Computed values

dissociation of BClBr2 into BBr2 and Cl in the gas phase by CCSD(T)//ωB97X-D3(BJ) (remark: not checked against measurements) → D_0 4.98 eV
gas-phase dissociation Rh(C5Me5)(CO) → Rh(C5Me5) + CO by ωB97M-V//ωB97X-D3(BJ) (remark: not checked against measurements; far from the other functionals; a ground state's spin is unsure) → D_0 1.86 eV
gas-phase dissociation CoCp(N2) → Co(N2) + Cp by B2GP-PLYP-D3(BJ)//ωB97X-D3(BJ) (remark: not checked against measurements; a ground state's spin is unsure) → D_0 3.91 eV
the gas-phase dissociation CClI3 → CI3 + Cl by r2SCAN-D4//ωB97X-D3(BJ) (remark: not checked against measurements) → D_0 2.60 eV
gas-phase dissociation BMe2F → BMeF + CH3 by ωB97M-V//ωB97X-D3(BJ) (remark: not checked against measurements) → D_0 4.59 eV
gas-phase dissociation SiHMeCl2 → SiMeCl2 + H by PBE0-D3(BJ)//ωB97X-D3(BJ) (remark: not checked against measurements) → D_0 3.71 eV
dissociation of AlHFCl into AlHF and Cl in the gas phase by PBE0-D3(BJ)//ωB97X-D3(BJ) (remark: not checked against measurements) → D_0 4.95 eV
dissociation of RuOF into RuO and F in the gas phase by PBE0-D3(BJ)//ωB97X-D3(BJ) (remark: not checked against measurements; a ground state's spin is unsure) → D_0 4.41 eV